DFT results

## potassium aluminum hydride (I4$_{1}$/amd, No. 141)
r2SCAN meta-GGA results
density ρ: 1.14 g/cm^3
energy above the lowest-energy combination of other phases: 25 meV/atom
E$_{coh}$: 2.55 eV/atom
experiment: KAlH4 (Pnma): density = 1.24 g/cm³

## V3Os (Pm-3n)
DFT (PBE) results
total magnetic moment per atom: 0.00 Bohr magnetons per atom

## ZnAu$_{2}$Gd (Fm$\bar{3}$m, No. 225)
r2SCAN meta-GGA results
total magnetic moment per atom: 1.83 Bohr magnetons per atom

## Ru$_{6}$HfGdB$_{4}$ (Pmmm, No. 47)
r2SCAN meta-GGA results
shear modulus G: 109 GPa
Young's modulus: 285 GPa

## Ba3W2Mo2O12 (P-4m2)
r2SCAN+U results
density ρ: 7.30 g/cm^3

## Au$_{2}$MnLu$_{2}$ (P4/mbm, No. 127)
r2SCAN meta-GGA results
maximum local magnetic moment: 4.39 μ_B
J$_{s}$: 0.00 T
abs(P(E$_{F}$)): 0.0 %
lowest energy among non-FM spin configurations, referenced to FM: -71.9 meV per magnetic atom

## Bi$_{2}$OS$_{2}$ (P4/nmm, No. 129)
r2SCAN+D4 results
enthalpy of formation: -0.78 eV/atom

## Mn2RhGe (P4/mmm)
r2SCAN meta-GGA results
enthalpy of formation: -0.36 eV/atom

## ThMn$_{2}$RaO$_{6}$ (P4/mmm, No. 123)
r2SCAN+U results
density ρ: 8.79 g/cm^3
energy above the lowest-energy combination of other phases: 76 meV/atom
Fermi-level density of states: 0.12 per eV per atom

## CABB double perovskite
r2SCAN meta-GGA results
enthalpy of formation: -1.31 eV/atom

## Mn$_{3}$Ba$_{4}$O$_{9}$ (Imm2, No. 44)
r2SCAN+U results
calculated E$_{g}$^dir: 2.04 eV

## RhBa$_{3}$Li (P6$_{3}$/mmc, No. 194)
r2SCAN+rVV10, Reuss's bound at 300 K results
r2SCAN Reuss-averaged bulk modulus at 300 K: 10 GPa